DFT results

| Compound | Symmetry | Functional | Reflectance (450 nm) [%] | Reflectance (550 nm) [%] | Reflectance (633 nm) [%] | Reflectance (650 nm) [%] |
|---|---|---|---|---|---|---|
| Ta$_6$V$_7$ | R$\bar{3}$m | r2SCAN meta-GGA | 61 | 61 | 60 | 60 |
| Pd$_5$CuZn$_2$ | Pbam | r2SCAN meta-GGA | 55 | 57 | 60 | 61 |
| Sr2MgIr4Sn3 | P-4m2 | r2SCAN meta-GGA | 54 | 52 | 56 | 56 |
| Ag$_5$Au$_2$Zn$_5$ | C2/m | r2SCAN meta-GGA | 60 | 74 | 84 | 85 |
| CaRhGa3 | I4mm | r2SCAN meta-GGA | 54 | 72 | 73 | 73 |
| ordered MgIn$_{0.75}$Al$_{0.25}$ | P4/mmm | r2SCAN meta-GGA | 86 | 80 | 74 | 73 |
| CuTi$_6$N$_4$ | Cmcm | r2SCAN meta-GGA | 49 | 50 | 55 | 56 |
| HfFe$_4$Sb | F$\bar{4}$3m | r2SCAN meta-GGA | 55 | 60 | 56 | 57 |
| ScTl | P4/mmm | r2SCAN meta-GGA | 52 | 54 | 53 | 52 |
| Ti$_2$RhPd$_2$ | Cmcm | r2SCAN meta-GGA | 53 | 49 | 46 | 46 |
| Pd6CuAs | I4/mmm | r2SCAN meta-GGA | 54 | 58 | 60 | 61 |
| BaBi3 | Pm-3m | r2SCAN+rVV10 | 67 | 72 | 76 | 75 |
| Zr$_2$Ru$_5$SnSi$_2$ | P4/mbm | r2SCAN meta-GGA | 52 | 50 | 50 | 51 |
| MnIr3Al2 | P4/mmm | r2SCAN meta-GGA | 47 | 49 | 49 | 50 |
| MoNi3 | Pmmn | r2SCAN meta-GGA | 70 | 65 | 65 | 65 |
| TaCo9Al2 | P4/mmm | r2SCAN meta-GGA | 54 | 54 | 58 | 58 |
| Sc6NiRu5 | Immm | r2SCAN meta-GGA | 38 | 42 | 39 | 40 |
| ZrRhB$_4$ | Pbam | r2SCAN meta-GGA | 46 | 49 | 47 | 48 |
| Y$_5$ScAs$_6$ | C2/m | r2SCAN meta-GGA | 37 | 37 | 38 | 38 |
| Ta$_3$Pd$_2$Pt$_2$ | Cmmm | r2SCAN meta-GGA | 53 | 58 | 61 | 62 |
| Y2Ni4As3P | P-4m2 | r2SCAN meta-GGA | 49 | 50 | 49 | 49 |
| Sr$_2$MgPt$_3$Ga$_4$ | P$\bar{4}$m2 | r2SCAN meta-GGA | 55 | 62 | 67 | 67 |
| NiAuGa | C2/m | r2SCAN meta-GGA | 49 | 59 | 65 | 66 |
| YAu2Sb | R3m | r2SCAN meta-GGA | 49 | 55 | 53 | 53 |
| PdPt$_3$Te$_8$ | C2/m | r2SCAN+rVV10 | 66 | 68 | 66 | 65 |
| Mg$_2$Ag$_2$Au$_5$ | P$\bar{1}$ | r2SCAN meta-GGA | 58 | 77 | 83 | 84 |
| RuRh$_2$Pt | P4/mmm | r2SCAN meta-GGA | 76 | 79 | 80 | 81 |
| Zr$_8$CN$_2$ | C2/m | r2SCAN meta-GGA | 47 | 50 | 50 | 50 |
| Au5Zn4Ga | P4/mmm | r2SCAN meta-GGA | 75 | 73 | 74 | 74 |
| La$_6$RuZn$_2$ | Amm2 | r2SCAN meta-GGA | 61 | 61 | 64 | 65 |
| BaSrBiF$_2$ | I4mm | r2SCAN+rVV10 | 9 | 43 | 60 | 61 |
| CaAgGa | Imm2 | r2SCAN meta-GGA | 63 | 63 | 61 | 62 |